Pb2SnSiAs4 (space group I-4), on the lattice of Pb2SnSiP4 by r2SCAN -> average nearest-neighbour interatomic distance 2.478 Å, average distance from the As site to its 2 nearest neighbors 2.428 Å
Pt1 S3 Se3 Zr2 (space group R3) by HSE06+D3(BJ) (remark: doubtful: it includes the strain energy of another functional's geometry) -> formation energy from the elements -1.2 eV/atom
Se2 Te4 Zr3 (space group P-3m1) by r2SCAN+D3(BJ) -> cell volume per atom 29 Å³ per atom
Ni2 Pd1 Zn1 (space group P4/mmm) by PBEsol+SOC -> density of states within about 0.2 eV of the Fermi energy 1.008 states/eV per atom, highest spin magnetic moment among all atomic sites 0.488 μ_B, magnitude of the largest atomic orbital magnetic moment 0.035 μ_B
ordered MgTiIrIn0.5Al0.5 (space group P-4m2), biaxially strained by +1% in the (001) plane, cell otherwise fixed by GW (G0W0@PBEsol) -> calculated energy gap 1.0 eV
ThCr2Si2-type LaCo2Si2 by PBEsol+SOC -> calculated energy gap 0.0 eV
ZnO (space group P3m1), +1.2% biaxial strain in the (0001) plane by r2SCAN -> lattice strain perpendicular to the (0001) planes -1.084 %
Pd3TeSSe4 (space group P3m1), +1.5% biaxial strain in the (0001) plane by rev-vdW-DF2 -> cell volume per atom 20 Å³ per atom